Within r2SCAN+rVV10, atomic chlorine adsorbate on unpassivated Cu2O(111) (0.81/nm² coverage) (remark: a self-trapped state could be lower; the gap nearly closes, so it's sensitive to the cell and method; distant slab atoms move, so it may depend on the cell's size; the surface is metastable, as it has a lower form) is found to have a deformation energy of the surface of 0.33 eV, an interaction energy of the deformed adsorbate and surface of -3.84 eV, a nonlocal dispersion term of the adsorption energy of -0.13 eV, a zero-point energy change on adsorption of 0.03 eV and a highest harmonic wavenumber of the adsorbate of 421 cm-1.
arsenic-doped 2H-WSe2 (P63/mmc) at a doping level of 3.2×10²⁰ atoms/cm³ (1% Se-site substitution) (layered crystal in bulk form, ordered neutral dopants, lattice vectors from the r2SCAN+rVV10-relaxed undoped crystal) was studied in r2SCAN on r2SCAN+rVV10 geometries (remark: not checked against measurements), where its change from spin-orbit coupling in the Fermi level's depth in the band (undoped host with as many holes in rigid bands) equals -0.033 eV.